At the DFT (LDA) level, ordered MoSe0.5S1.5 (space group P3m1, trigonal) ((0001) biaxial strain, ε∥ = +1.6%, ε⊥ = 0) (remark: doubtful: it includes the strain energy of another functional's geometry) shows an energy relative to the unstrained cell of 19.96 meV/atom.

According to MACE-MPA-0+D3(BJ) (machine-learned potential), Ga3TeSe2 (space group Cm) (-3.6% biaxial strain in the (001) plane) has an energy relative to the unstrained cell of 16.42 meV/atom and a mean in-plane stress, positive in tension of -2.982 GPa.

At the DFT (LDA) level, AlBAs2 (space group R3m, rhombohedral) (ε = +3% along [0001], all other strain components zero) shows an energy relative to the unstrained cell of 11.27 meV/atom and a uniaxial stress, positive in tension of 6.577 GPa.

According to MACE-MPA-0 (machine-learned potential), ThAl2 (space group P6/mmm) (-1.2% uniaxial strain along [0001]) has an energy relative to the unstrained cell of 0.539 meV/atom and a uniaxial stress, positive in tension of -0.593 GPa.

According to DFT-r2SCAN, ZrSiO4 (space group F-43m, cubic) ((110) biaxial strain, ε∥ = -1.5%, ε⊥ = 0) has an energy relative to the unstrained cell of 7.915 meV/atom and a mean in-plane stress, positive in tension of -3.717 GPa.

According to DFT-r2SCAN, chalcopyrite AgAlSe2 (space group I-42d) (-4.5% biaxial strain in the (100) plane) has an energy relative to the unstrained cell of 18.88 meV/atom and a mean in-plane stress, positive in tension of -2.768 GPa.

At the EAM (force field) level, Cu2Al3 intermetallic (space group Immm, orthorhombic) (uniaxial [100] strain of +1.6%) shows an energy relative to the unstrained cell of 2.222 meV/atom and a uniaxial stress, positive in tension of 3.356 GPa.

At the rev-vdW-DF2 level, CdI2-type HfSe2 ((0001) biaxial strain, ε = -1.5%) shows an energy relative to the unstrained cell of 5.197 meV/atom and a mean in-plane stress, positive in tension of -2.257 GPa.

At the r2SCAN+rVV10 level, t-Se ((11-20) biaxial strain, ε = +2.4%) shows an energy relative to the unstrained cell of 5.253 meV/atom and a mean in-plane stress, positive in tension of 1.347 GPa.

According to DFT-PBE, lanthanum yttrium oxide (LaYO3) (space group P3m1, trigonal) ((10-10) biaxial strain, ε = +3%) has an energy relative to the unstrained cell of 5.088 meV/atom and a mean in-plane stress, positive in tension of 1.847 GPa.

At the PET-OMat-S (machine-learned potential) level, InFeO3 (space group P63/mmc) (-1% biaxial strain in the (0001) plane) shows an energy relative to the unstrained cell of 2.573 meV/atom and a mean in-plane stress, positive in tension of -3.414 GPa.

At the DFT-PBEsol level, ordered Sc0.25Ga0.25Al0.5N (space group P3m1, trigonal) ((0001) biaxial strain, ε = +1.5%) shows an energy relative to the unstrained cell of 5.305 meV/atom and a mean in-plane stress, positive in tension of 4.890 GPa.